Calculations on the reaction Ru(tmm)(CO)3 → C7H5O3Ru* + H* (by C-H scission; Ru(tmm)(CO)3 = tricarbonyl(trimethylenemethane)ruthenium) at a full inhibitor layer of aniline (bound by aniline → C6H6N* + ½ H2; 2.7 per nm²), less one molecule per cell, on bare W(110) slab (slab cell with a surface area of 1.48 nm²) with rev-vdW-DF2//r²SCAN+rVV10 (remark: not checked against measurements) yield a transition-state energy referenced to the reactants at infinite separation of -2.21 eV, an activation barrier from the adsorbed state of 0.48 eV, an increase in TS energy caused by the inhibitor, relative to the uninhibited surface, each at its best site of 2.79 eV and an E(adsorbed products) − E(separated reactants) of -3.02 eV.

Calculations on the reaction O-H* + Hf(NO3)4 → O-Hf(NO3)3* + HNO3 at a full inhibitor layer of bis(dimethylamino)dimethylsilane (bound by SiMe2(NMe2)2 + H* → SiC4H12N* + C2H7N; 1.7 per nm²) on a-HfO2 with a surface OH coverage of 6.7 per nm² (slab cell with a surface area of 1.19 nm²) with optB88-vdW//r²SCAN+rVV10 (remark: not checked against measurements; an unconfirmed saddle; one patch of a glass that a learned potential made) yield a transition-state energy referenced to the reactants at infinite separation of -1.09 eV and an increase in TS energy caused by the inhibitor, relative to the uninhibited surface, each at its best site of 0.43 eV.

Calculations on the reaction Ru(EtCp)2 → C14H17Ru* + H* (by C-H scission; Ru(EtCp)2 = bis(ethylcyclopentadienyl)ruthenium) on bare Cu(100) slab (slab cell with a surface area of 1.01 nm²) with RPBE//r²SCAN+rVV10 (remark: r2SCAN+rVV10 missed its lab check on barriers) yield a transition-state energy referenced to the reactants at infinite separation of 2.23 eV.